DFT results

LAK on r²SCAN geometries gives an O atom (bonded to 3 Ga; to 1 In and 2 Ga without the defect; 1.60 Å from the defect) at interstitial H (charge -1; as a hydroxyl; nearest metals Ga at 2.4 Å, In at 2.7 Å, Ga at 2.8 Å, Ga at 3.0 Å and Ga at 3.0 Å) in amorphous In-Ga-Zn oxide (In:Ga:Zn = 3:2:1) (remark: such values missed their lab check; a learned potential made the glass; metals trap two of the electrons, and in HSE06 such forms are almost never as stable as charge +1) a quadrupole coupling C_Q of ¹⁷O of -3.04 MHz.
HSE06 gives Br on the S site (Br_S) in rhombohedral MoS2 (substitutional site 3a, coordination number 3 with Mo ligands, mean bond length at the site 2.40 Å) (remark: a charge may not be stable; this method missed its lab check) a lowest stable charge of -1 e.
r2SCAN gives a Ga atom (bonded to 4 O; 3.23 Å from the defect) at interstitial H (charge -1; as H on metal; nearest metals Ga at 1.6 Å, Ga at 2.5 Å, Zn at 2.6 Å, Ga at 2.9 Å and Ga at 3.1 Å) in amorphous Ga-Zn oxide (Ga:Zn = 2:1) (remark: not checked against measurements; a learned potential made the glass; usually not the lowest form at this charge; without the cell's charged background, about 0.2 eV higher per unit of positive charge; with the core hole its sign may differ) an initial-state Ga 1s binding-energy shift (relative to its element's mean in the defect-free film) of -0.30 eV and an initial-state Ga 1s binding-energy shift (relative to the same atom without the defect) of -0.05 eV.
r²SCAN on r²SCAN+rVV10 geometries gives a Si atom (bonded to C and 3 Cl, and to O of the surface) of intact adsorbed Si(nPr)Cl3 on hydroxylated anatase TiO2 (001) facet with 4.7 singly coordinated OH groups per nm² (θ = 0.78 nm⁻²) (remark: the real surface's full reconstruction is left out) a Bader charge of Si (ground state) of 2.87 e, a Bader charge of Si (with the core hole, counting its charge) of 2.20 e and an adsorbate's gain of Bader electrons with the core hole (which overstates the charge transfer) of 0.31.
RPBE gives an ordered alloy formed by replacing 1 out of every 8 In atoms with B in InP [F-43m] (charge-neutral In7BP8 cell with F-43m symmetry, under [111] uniaxial tensile stress, remaining stresses zero) (remark: not checked against measurements; the structure may change to another form before the highest stress; earlier instabilities weren't tested; the guest probably rearranges at a first, lower peak) an ideal tensile strength (a later, higher peak of the true stress) of 7.80 GPa.
r²SCAN+rVV10 predicts that the reaction 1/2 Cl2(g) → Cl(surface) on initially adsorbate-free p(2×2) buckled-dimer Si0.5Ge0.5(100), bearing 3.3 adsorbed Cl atoms per nm² (lateral cell area of 1.23 nm²) (remark: this method missed its lab check on metals; one random arrangement of the alloy) has a mean reaction energy (from zero up to this coverage) of -2.62 eV and a mean reaction energy (from 1.6 per nm² up to this coverage) of -2.67 eV.
HSE06 ΔSCF on r²SCAN+rVV10 geometries gives an O atom (in C5H6F3O2; bonded to H and C; donating an H bond to O) of reacted trifluoroacetylacetone (enol) (turned into C5H6F3O2 (with H from the slab, on Si)) on H–Si(100)(2×1) with one Si–H bond per dimer atom (θ = 0.85 nm⁻²) (remark: not checked against measurements; other products may be lower) a core-level O 1s binding-energy shift (relative to O bonded to H and C in gaseous Htfac) of -1.97 eV.
r²SCAN+rVV10 predicts that a bilayer of GaSe-type Ga2SSe (S-Ga-Ga-Se from the bottom) on HfS2 in AbC BccB stacking (stacking listed bottom to top, anions in uppercase, layers strained to a common in-plane lattice constant) (remark: not checked against measurements) has a valence band maximum relative to the vacuum above (at 0.17 of the way from Γ to K) of -6.095 eV, a share of the valence band maximum on layer 1 from the bottom of 11 %, a share of the valence band maximum on layer 2 from the bottom of 89 %, a conduction band minimum relative to the vacuum above (at M) of -4.874 eV, a share of the conduction band minimum on layer 1 from the bottom of 99 % and a share of the conduction band minimum on layer 2 from the bottom of 1 %.
r2SCAN gives an In atom (bonded to 5 O; 3.38 Å from the defect) at interstitial H (charge +1; as a hydroxyl; nearest metals Ga at 2.4 Å, Zn at 2.5 Å, Ga at 3.2 Å, Ga at 3.3 Å and In at 3.4 Å) in InGaZnO4 (amorphous, quench rate = 270 K/ps) (remark: such values missed their lab check, which had only other elements; a learned potential made the glass) a quadrupole coupling C_Q of ¹¹⁵In of -97 MHz and a field-gradient asymmetry η of 0.04.
HSE06 predicts that a Si vacancy near the interface of nitrided SiO2 on Si(110) (2.7 Å deep on the Si side of interface 1, 4 Si bonds at the site) (remark: one site in one model; a nearby site is lower; a lower state of another sort isn't counted; the defect moves or rebonds away from this site; includes a wider rearrangement of the stack; its rebonding leaves an atom further out short of a bond; not converged with the cell's size; this method missed its lab check) has a transition level above valence band of Si (+1/0) of 0.32 eV, a transition level below conduction band of Si (+1/0) of 0.80 eV, a transition level above valence band of amorphous SiO2 (+1/0) of 3.80 eV and a transition level below conduction band of amorphous SiO2 (+1/0) of 3.67 eV.
r²SCAN on r²SCAN+rVV10 geometries predicts that the reaction Ge-Ge + H2S → Ge-SH + H-Ge of one molecule with one Ge-Ge bond in GeSe in non-crystalline form (3-bond average, typical sites) (remark: barely checked against measurements; a learned potential made the glass; probably about 0.2 eV too low, to judge by coupled cluster on molecules; many such bonds gave no path; at some sites the attacked bond doesn't fully break; at some sites it includes a lasting rearrangement of the glass) has a transition-state energy (relative to the free gas and the empty glass) of 1.95 eV.
LDA predicts that a bilayer of GaSe-type Ga2SSe (S-Ga-Ga-Se from the bottom) on ZrS2 sliding from AbC AbbA to AbC BccB stacking (stacking listed bottom to top, anions in uppercase, layers strained to a common in-plane lattice constant) (remark: not checked against measurements) has a lattice constant of 3.614 Å, a change in the electrostatic potential step (vacuum above minus below) of -15.2 mV, a switchable 2D polarization (half the magnitude of the change in the vertical dipole per area) of 0.067 pC/m, a sliding barrier (out of AbC AbbA stacking) of 29.64 meV per unit cell, a sliding barrier per area (out of AbC AbbA stacking) of 2.621 meV/Å² and a sliding barrier (out of AbC BccB stacking) of 4.48 meV per unit cell.
BEEF-vdW on rev-vdW-DF2 geometries gives an ordered monolayer of the sulfonic acid C18H38O3S (R-SO3H → RSO3* + ½ H2, R = octadecyl) on W(110) (clean surface) (coverage 3.54 molecules nm⁻², 1 per surface cell) (remark: not checked against measurements) a reaction energy per molecule (from the uncoated surface and the gas, negative if favourable) of -3.21 eV and a work function of the uncoated surface of 5.06 eV.
r²SCAN+rVV10 predicts that cation-deficient wurtzite Al0.75Sc0.25N with 2.08% of cation sites vacant to compensate Si on 6.25% of cation sites ((0001) film, -2% biaxial strain, one Al32Sc12Si3N48 SQS, lowest-barrier unconstrained switching path found, 48 f.u.) has a volume per cation site (at the transition state) of 22.13 Å³, a c/a ratio (at the transition state) of 1.638 and a calculated band gap (at the transition state) of 3.0 eV.
RPBE + transition-state theory with a kT/h prefactor predicts that a terminal O atom attached to only one Hf near the a-HfO2/monolayer WS2 heterointerface (1.4 Å into the amorphous HfO2 from interface 1, total charge 0, reaction: O-H → bare O + H on a nearby anion) (remark: one path at one site in one model; not checked against measurements) has a log10 of the zero-point-corrected forward rate per second (at 125 °C) of 4.4 and a log10 of the zero-point-corrected forward rate per second (at 400 °C) of 8.1.
rev-vdW-DF2 on r²SCAN+rVV10 geometries predicts that the reaction Si-N + CH3OH → Si-OCH3 + H-N of one molecule with one Si-N bond in amorphous SiBCN with 8% H (modelled as Si28B24N54C8H10) (at one 1.79 Å bond picked as typical, with the attacked Si bonded to 4 N, and the leaving N to 3 Si at angles of 114° and 132° to the bond) (remark: not checked against measurements; the glass is a bond-switching model; this glass's gap and easiest reactions may be those of defects) has an energy of the molecule beside the bond before it reacts (relative to the free gas and the empty glass) of -0.64 eV.
r²SCAN ΔSCF on r²SCAN+rVV10 geometries gives a Cl atom (bonded to Hf; one of 4 alike) of intact adsorbed HfCl4 on amorphous Si3N4 (F: 4.3 nm⁻², NH: 4.3 nm⁻²) (θ = 0.86 nm⁻²) (remark: its lab check passed, but had no case like this; one small patch, and a learned potential made the glass; the surface is metastable, as it has a lower form) a core-level Cl 2p3/2 binding energy (from the vacuum level of the adsorbate-free surface, calibrated to one measured line) of 203.92 eV.
ωB97M-V/SMD//B3LYP-D4 predicts that the third transition state in the aqueous cleavage of the Si-O bond of Si(OH)3-OGe(OH)3 (a cluster model of SiGe's oxide) by HF with HCl (3 further explicit waters, etchant at 1 mol/L, its parts already together, associative path; at this point: Si-O breaks) has a Si-O Wiberg bond order (bond to the leaving group) of 0.20, an intrinsic atomic orbital charge on the central Si of 1.98 e and an intrinsic atomic orbital charge on the leaving O of -0.82 e.
r2SCAN gives an In atom (bonded to 5 O; 3.00 Å from the defect) at an O vacancy holding two H (charge +2; as one H on metal and a hydroxyl; the missing O was bonded to 3 In and 1 Ga; nearest metals Ga at 1.8 Å, In at 2.2 Å, In at 2.5 Å, In at 2.8 Å and In at 3.6 Å) in non-crystalline In–Ga–Zn oxide with [In]:[Ga]:[Zn] = 10:1:1 (remark: such values missed their lab check, which had only other elements; a learned potential made the glass; includes a lasting rearrangement of the glass) a quadrupole coupling C_Q of ¹¹⁵In of -242 MHz and a field-gradient asymmetry η of 0.27.
rev-vdW-DF2 predicts that the band of the O-H stretch of OH bonded to Hf (the 2nd highest in wavenumber of 3 such; one mode per cell) at the reacting site before the step Hf-O-H* + ZnEt2 → Hf-O-ZnEt* + C2H6 (earlier: HfCl4 binds at O-H and loses Cl as HCl, then H2O replaces the grafted group's Cl with OH, releasing HCl (three times)) on Q³ α-cristobalite SiO2(101) surface (4.9 SiOH nm⁻²) (lateral cell size 1.6 nm²) has a mean length of the stretching bonds of 0.969 Å.
LAK on r²SCAN geometries gives a Zn atom (bonded to 4 O; 3.62 Å from the defect) at interstitial H (charge +1; as a hydroxyl; nearest metals Ga at 2.5 Å, Ga at 2.5 Å, Zn at 2.6 Å, In at 2.7 Å and In at 2.7 Å) in non-crystalline In–Ga–Zn oxide with [In]:[Ga]:[Zn] = 2:1:2 (remark: such values missed their lab check; a learned potential made the glass; includes a lasting rearrangement of the glass) a quadrupole coupling C_Q of ⁶⁷Zn of 25.9 MHz.
HSE06 predicts that H_i close to the Si(001)–HfSiO4 boundary (3.7 Å into the Si from interface 1, the upper (001) face of Si against HfSiO4, bonded to 2 Si at charge +1, bonded to 1 Si at charge -1, Fermi level at the VBM of Si, against H2 molecules) (remark: one site in one model; its depth differs with its charge; not checked against measurements) has a formation energy (charge +1) of 0.80 eV and a formation energy (charge -1) of 1.48 eV.
rev-vdW-DF2 predicts that an antiparallel bilayer of H-WTe2 in AbA BaB stacking (sites lettered from the bottom, anions in capitals) (remark: not checked against measurements; sensitive to the choice of valence shells) has an interlayer spacing between the facing atomic planes of 3.405 Å.
r²SCAN ΔSCF on r²SCAN+rVV10 geometries predicts that a surface Zr atom (bonded to 7 O, and to N of the adsorbate; 1.4 Å below the adsorbate-free surface's top heavy atom) beside the adsorbed product of the step O-H* + Ta(NMe2)5 → O-Ta(NMe2)4* + HNMe2 on hydroxylated monoclinic ZrO2(001), with 7.5 bridging OH per nm² (coverage 0.93 per nm²) (remark: its lab check passed, but had no case like this; its calibration, in a metal, may not carry over; the product may have lower forms; less sure for a transition metal in a compound) has a core-level Zr 3d5/2 binding energy (from the vacuum level of the adsorbate-free surface, calibrated to one measured line) of 186.62 eV.